Simulation summary

We ran scalar-relativistic ωB97M-V on the isolated neutral Ni–Br diatomic system (lowest-energy state found, with respect to the isolated atoms) (remark: not checked against measurements) and found that its pair interaction energy at an interatomic distance of 0.6 Å is 868.5 eV, its pair interaction energy at an interatomic distance of 0.7 Å is 505.7 eV, its pair interaction energy at an interatomic distance of 0.8 Å is 292.2 eV, its pair interaction energy at an interatomic distance of 0.9 Å is 168.2 eV, its pair interaction energy at an interatomic distance of 1 Å is 99.98 eV and its pair interaction energy at an interatomic distance of 1.1 Å is 61.21 eV.
When the isolated neutral Hg–Tl diatomic system (lowest-energy state found, with respect to the isolated atoms) is calculated with scalar-relativistic PBE0 (remark: not checked against measurements; lacks spin-orbit coupling, which matters here), the pair interaction energy at an interatomic distance of 2 Å is 5.929 eV, the pair interaction energy at an interatomic distance of 2.2 Å is 2.329 eV, the pair interaction energy at an interatomic distance of 2.4 Å is 0.772 eV, the pair interaction energy at an interatomic distance of 2.6 Å is 0.119 eV and the pair interaction energy at an interatomic distance of 2.8 Å is -0.130 eV.
When an isolated pair of neutral In and Ba atoms (lowest electronic state found, relative to the separate atoms) is calculated with scalar-relativistic Hartree-Fock (remark: not checked against measurements), the pair interaction energy at an interatomic distance of 0.8 Å is 773.0 eV, the pair interaction energy at an interatomic distance of 0.9 Å is 490.8 eV, the pair interaction energy at an interatomic distance of 1 Å is 314.2 eV, the pair interaction energy at an interatomic distance of 1.1 Å is 205.3 eV, the pair interaction energy at an interatomic distance of 1.2 Å is 138.2 eV and the pair interaction energy at an interatomic distance of 1.3 Å is 95.55 eV.
When an isolated pair of neutral Rh and Pt atoms (lowest electronic state found, relative to the separate atoms) is calculated with scalar-relativistic ωB97M-V (remark: not checked against measurements), the pair interaction energy at an interatomic distance of 0.4 Å is 7893.6 eV, the pair interaction energy at an interatomic distance of 0.45 Å is 5474.5 eV, the pair interaction energy at an interatomic distance of 0.5 Å is 3894.3 eV, the pair interaction energy at an interatomic distance of 0.6 Å is 2124.8 eV, the pair interaction energy at an interatomic distance of 0.7 Å is 1220.7 eV and the pair interaction energy at an interatomic distance of 0.8 Å is 710.2 eV.
We ran scalar-relativistic PBE0 on the isolated neutral P–Cs diatomic system (lowest-energy state found, with respect to the isolated atoms) (remark: not checked against measurements) and found that its pair interaction energy at an interatomic distance of 0.6 Å is 888.0 eV, its pair interaction energy at an interatomic distance of 0.7 Å is 538.6 eV, its pair interaction energy at an interatomic distance of 0.8 Å is 342.7 eV, its pair interaction energy at an interatomic distance of 0.9 Å is 230.7 eV, its pair interaction energy at an interatomic distance of 1 Å is 161.1 eV and its pair interaction energy at an interatomic distance of 1.1 Å is 111.7 eV.
When the isolated neutral Ti–Sr diatomic system (lowest-energy state found, with respect to the isolated atoms) is calculated with scalar-relativistic LDA (remark: not checked against measurements), the pair interaction energy at an interatomic distance of 2 Å is 0.820 eV, the pair interaction energy at an interatomic distance of 2.2 Å is -0.300 eV, the pair interaction energy at an interatomic distance of 2.4 Å is -0.791 eV and the pair interaction energy at an interatomic distance of 2.6 Å is -0.970 eV.
When the isolated neutral Ar–V diatomic system (lowest-energy state found, with respect to the isolated atoms) is calculated with scalar-relativistic PBE0 (remark: not checked against measurements), the pair interaction energy at an interatomic distance of 1.1 Å is 53.79 eV, the pair interaction energy at an interatomic distance of 1.2 Å is 36.81 eV, the pair interaction energy at an interatomic distance of 1.3 Å is 25.37 eV, the pair interaction energy at an interatomic distance of 1.4 Å is 17.41 eV, the pair interaction energy at an interatomic distance of 1.5 Å is 11.87 eV and the pair interaction energy at an interatomic distance of 1.6 Å is 7.986 eV.
We ran scalar-relativistic ωB97M-V on an isolated pair of neutral In and Hf atoms (lowest electronic state found, relative to the separate atoms) (remark: not checked against measurements; lacks spin-orbit coupling, which matters here) and found that its pair interaction energy at an interatomic distance of 1.1 Å is 170.3 eV, its pair interaction energy at an interatomic distance of 1.2 Å is 112.3 eV, its pair interaction energy at an interatomic distance of 1.3 Å is 74.95 eV, its pair interaction energy at an interatomic distance of 1.4 Å is 50.60 eV, its pair interaction energy at an interatomic distance of 1.5 Å is 34.37 eV and its pair interaction energy at an interatomic distance of 1.6 Å is 23.23 eV.
We ran scalar-relativistic CCSD(T) on the isolated neutral Ga–Y diatomic system (lowest-energy state found, with respect to the isolated atoms) (remark: not checked against measurements; less sure, as one determinant describes the pair poorly) and found that its pair interaction energy at an interatomic distance of 2.4 Å is -0.720 eV.
We ran scalar-relativistic LDA on the isolated neutral V–Nb diatomic system (lowest-energy state found, with respect to the isolated atoms) (remark: not checked against measurements) and found that its pair interaction energy at an interatomic distance of 1.2 Å is 28.79 eV, its pair interaction energy at an interatomic distance of 1.3 Å is 13.55 eV, its pair interaction energy at an interatomic distance of 1.4 Å is 4.438 eV, its pair interaction energy at an interatomic distance of 1.5 Å is -0.691 eV, its pair interaction energy at an interatomic distance of 1.6 Å is -3.529 eV and its pair interaction energy at an interatomic distance of 1.8 Å is -5.389 eV.
We ran scalar-relativistic r2SCAN on the isolated neutral Mo–Sb diatomic system (lowest-energy state found, with respect to the isolated atoms) (remark: not checked against measurements) and found that its pair interaction energy at an interatomic distance of 0.8 Å is 608.3 eV, its pair interaction energy at an interatomic distance of 0.9 Å is 379.7 eV, its pair interaction energy at an interatomic distance of 1 Å is 247.4 eV, its pair interaction energy at an interatomic distance of 1.1 Å is 164.7 eV, its pair interaction energy at an interatomic distance of 1.2 Å is 110.6 eV and its pair interaction energy at an interatomic distance of 1.3 Å is 74.51 eV.
When the isolated neutral Mg–Se diatomic system (lowest-energy state found, with respect to the isolated atoms) is calculated with scalar-relativistic Hartree-Fock (remark: not checked against measurements), the pair interaction energy at an interatomic distance of 1.8 Å is 2.332 eV, the pair interaction energy at an interatomic distance of 2 Å is 0.323 eV and the pair interaction energy at an interatomic distance of 2.2 Å is -0.802 eV.
We ran scalar-relativistic LDA on the isolated neutral W–Tl diatomic system (lowest-energy state found, with respect to the isolated atoms) (remark: not checked against measurements; lacks spin-orbit coupling, which matters here) and found that its pair interaction energy at an interatomic distance of 1.2 Å is 137.1 eV, its pair interaction energy at an interatomic distance of 1.3 Å is 90.09 eV, its pair interaction energy at an interatomic distance of 1.4 Å is 59.42 eV, its pair interaction energy at an interatomic distance of 1.5 Å is 38.84 eV, its pair interaction energy at an interatomic distance of 1.6 Å is 25.08 eV and its pair interaction energy at an interatomic distance of 1.8 Å is 9.805 eV.
We ran scalar-relativistic PBE0 on the isolated neutral Cr–Pb diatomic system (lowest-energy state found, with respect to the isolated atoms) (remark: not checked against measurements) and found that its pair interaction energy at an interatomic distance of 0.7 Å is 783.9 eV, its pair interaction energy at an interatomic distance of 0.8 Å is 466.7 eV and its pair interaction energy at an interatomic distance of 0.9 Å is 292.3 eV.
We ran scalar-relativistic r2SCAN on an isolated pair of neutral He and Sb atoms (lowest electronic state found, relative to the separate atoms) (remark: not checked against measurements) and found that its pair interaction energy at an interatomic distance of 1.4 Å is 5.146 eV, its pair interaction energy at an interatomic distance of 1.5 Å is 3.870 eV, its pair interaction energy at an interatomic distance of 1.6 Å is 3.062 eV, its pair interaction energy at an interatomic distance of 1.8 Å is 2.219 eV, its pair interaction energy at an interatomic distance of 2 Å is 1.424 eV and its pair interaction energy at an interatomic distance of 2.2 Å is 0.827 eV.
When an isolated pair of neutral F and V atoms (lowest electronic state found, relative to the separate atoms) is calculated with scalar-relativistic PBE0 (remark: not checked against measurements), the pair interaction energy at an interatomic distance of 0.4 Å is 897.1 eV, the pair interaction energy at an interatomic distance of 0.45 Å is 649.3 eV, the pair interaction energy at an interatomic distance of 0.5 Å is 466.5 eV, the pair interaction energy at an interatomic distance of 0.6 Å is 243.9 eV, the pair interaction energy at an interatomic distance of 0.7 Å is 133.9 eV and the pair interaction energy at an interatomic distance of 0.8 Å is 77.44 eV.